Calculated properties

formula & space group & system & experiment & method & result \\
\hline
zinc(II) selenide & R3m, no. 160 & - & ZnSe (zincblende, F-43m): band gap = 2.7 eV (298 K) & HSE06 & calculated lowest direct band-gap energy E$_{dir}$ 2.361 eV \\
Al2WO6 & P-31m & - & - & sX-LDA & calculated lowest direct band-gap energy E$_{dir}$ 3.974 eV \\
Sr$_{2}$HgAsSb & Cmc2$_{1}$, no. 36 & (110)-oriented surface, 8.8 Å film & - & HSE06 & calculated lowest direct band-gap energy E$_{dir}$ 1.051 eV \\
MgZrIrAl & F-43m & - & - & r2SCAN & calculated lowest direct band-gap energy E$_{dir}$ 1.705 eV \\
Li4CuNBr2 & Immm & - & - & HSE06 & calculated lowest direct band-gap energy E$_{dir}$ 2.422 eV \\
ordered In$_{0.5}$Ga$_{0.5}$S$_{0.5}$Se$_{0.5}$ & P2/m, no. 10 & - & - & HSE06 & calculated lowest direct band-gap energy E$_{dir}$ 2.321 eV; directionally averaged hole effective mass (harmonic mean) 0.524 m_0 \\
SnPt$_{2}$Se$_{6}$ & P$\bar{3}$1m, no. 162 & two-dimensional (2D) nanosheet, 2 layers & - & mBEEF & calculated lowest direct band-gap energy E$_{dir}$ 1.575 eV \\
lithium hexahydridoplatinate(IV) & Fm$\bar{3}$m, no. 225 & (111)-oriented surface, 3.8 Å film & - & WC & calculated lowest direct band-gap energy E$_{dir}$ 4.640 eV \\
La$_{2}$GeS$_{5}$ & Pbam, no. 55 & (100)-oriented surface, 3.9 Å film & - & HSE12 & calculated lowest direct band-gap energy E$_{dir}$ 1.968 eV \\
Sr$_{3}$In$_{2}$As$_{4}$ & C2/m, no. 12 & - & - & HSE06 & calculated lowest direct band-gap energy E$_{dir}$ 0.978 eV \\
gallium(II) iodide & C2, no. 5 & (100)-oriented surface, 16.5 Å film & - & r2SCAN+rVV10 & calculated lowest direct band-gap energy E$_{dir}$ 2.739 eV \\
Na3Tl2Br5 & C2/m & - & - & LDA & calculated lowest direct band-gap energy E$_{dir}$ 3.239 eV \\
gallium vanadate & Cmcm, no. 63 & (110)-oriented surface, 4.6 Å film & - & r2SCAN+rVV10 & calculated lowest direct band-gap energy E$_{dir}$ 2.642 eV \\
Sr2ZnNAs & P21/m & (010) surface, 4.0 Å film & - & HSE06 & calculated lowest direct band-gap energy E$_{dir}$ 1.449 eV \\
BaSn$_{2}$Te$_{3}$ & P$\bar{3}$m1, no. 164 & (11$\bar{2}$0)-oriented surface, 9.2 Å film & - & HSE06 & calculated lowest direct band-gap energy E$_{dir}$ 1.784 eV \\
ordered Sc$_{0.6}$Ga$_{0.2}$Al$_{0.2}$N & Imm2, no. 44 & (010)-oriented surface, 6.6 Å film & - & vdW-DF-cx & calculated lowest direct band-gap energy E$_{dir}$ 0.853 eV \\